We ran r²SCAN on Ag7Au3Sb (P3m1) and found that its mean Bader charge (Ag) is 0.06 e, its mean Bader charge (Au) is -0.23 e and its mean Bader charge (Sb) is 0.26 e. When CuIn5Se8 (C2) is calculated with r2SCAN+rVV10, the mean Bader charge (Cu) is 0.41 e, the mean Bader charge (In) is 1.10 e and the mean Bader charge (Se) is -0.74 e. When Li2Pd (P6/mmm) is calculated with r²SCAN, the mean Bader charge (Li) is 0.84 e and the mean Bader charge (Pd) is -1.69 e. When NH4OsCl6 (P-1) is calculated with r2SCAN+rVV10, the mean Bader charge (N) is -1.13 e, the mean Bader charge (H) is 0.49 e, the mean Bader charge (Os) is 1.72 e and the mean Bader charge (Cl) is -0.43 e. When ThGe2 (Cmmm) is calculated with r²SCAN, the mean Bader charge (Th) is 1.70 e and the mean Bader charge (Ge) is -0.85 e. When Tl3Pr2AcS6 (C2/m) is calculated with r2SCAN+rVV10, the mean Bader charge (Tl) is 0.60 e, the mean Bader charge (Pr) is 1.95 e, the mean Bader charge (Ac) is 2.05 e and the mean Bader charge (S) is -1.29 e. We ran r2SCAN+rVV10 on Tl4NpSe4 (C2/m) and found that its mean Bader charge (Tl) is 0.49 e, its mean Bader charge (Np) is 1.89 e and its mean Bader charge (Se) is -0.96 e. We ran r2SCAN+rVV10 on Eu3Al2As4 (C2/c) and found that its mean Bader charge (Eu) is 1.36 e, its mean Bader charge (Al) is 2.00 e and its mean Bader charge (As) is -2.02 e. When SrY4Mg5 (P4/mmm) is calculated with r²SCAN, the mean Bader charge (Sr) is 1.12 e, the mean Bader charge (Y) is 0.98 e and the mean Bader charge (Mg) is -1.00 e. We ran r²SCAN on MgPd6In8 (R-3) and found that its mean Bader charge (Mg) is 1.59 e, its mean Bader charge (Pd) is -0.88 e and its mean Bader charge (In) is 0.46 e. When Zr4Ru3Cu (Pmmm) is calculated with r²SCAN, the mean Bader charge (Zr) is 1.49 e, the mean Bader charge (Ru) is -1.64 e and the mean Bader charge (Cu) is -1.04 e. When BaCu2SbAs (P4/nmm) is calculated with r²SCAN, the mean Bader charge (Ba) is 1.28 e, the mean Bader charge (Cu) is 0.01 e, the mean Bader charge (Sb) is -0.69 e and the mean Bader charge (As) is -0.60 e. We ran r2SCAN+rVV10 on C8H10CdClN5O2S2 (P2_1) and found that its mean Bader charge (Cl) is -0.72 e. When La6CoRh2Pt (R3) is calculated with r²SCAN, the mean Bader charge (La) is 1.11 e, the mean Bader charge (Co) is -1.51 e, the mean Bader charge (Rh) is -1.70 e and the mean Bader charge (Pt) is -1.75 e. We ran r²SCAN on Li3As (P63/mmc) and found that its mean Bader charge (Li) is 0.86 e and its mean Bader charge (As) is -2.57 e. We ran r²SCAN on SrNb4O6 (P4/mmm) and found that its mean Bader charge (Sr) is 1.66 e, its mean Bader charge (Nb) is 1.58 e and its mean Bader charge (O) is -1.33 e. We ran r²SCAN on Pd2PtZn (P4/mmm) and found that its mean Bader charge (Pd) is -0.10 e, its mean Bader charge (Pt) is -0.47 e and its mean Bader charge (Zn) is 0.67 e. When orthorhombic KAlO2 is calculated with r²SCAN, the mean Bader charge (K) is 0.84 e, the mean Bader charge (Al) is 2.56 e and the mean Bader charge (O) is -1.70 e. When KLaMgBr6 (P-31c) is calculated with r2SCAN+rVV10, the mean Bader charge (K) is 0.86 e, the mean Bader charge (La) is 2.03 e, the mean Bader charge (Mg) is 1.72 e and the mean Bader charge (Br) is -0.77 e. When C18H20O (P-1) is calculated with r2SCAN+rVV10, the mean Bader charge (C) is 0.02 e, the mean Bader charge (H) is 0.04 e and the mean Bader charge (O) is -1.17 e. We ran r2SCAN+rVV10 on C16H16N4O4 (P-1) and found that its mean Bader charge (C) is 0.36 e, its mean Bader charge (H) is 0.30 e, its mean Bader charge (O) is -1.28 e and its mean Bader charge (N) is -1.35 e. When imiterite Ag2HgS2 is calculated with r²SCAN, the mean Bader charge (Ag) is 0.41 e, the mean Bader charge (Hg) is 0.50 e and the mean Bader charge (S) is -0.66 e. We ran r²SCAN on PtBiSb (P213) and found that its mean Bader charge (Pt) is -0.86 e, its mean Bader charge (Bi) is 0.47 e and its mean Bader charge (Sb) is 0.39 e. We ran r2SCAN+rVV10 on Cs3AcPu2Se6 (C2/m) and found that its mean Bader charge (Cs) is 0.77 e, its mean Bader charge (Ac) is 2.00 e, its mean Bader charge (Pu) is 1.76 e and its mean Bader charge (Se) is -1.31 e.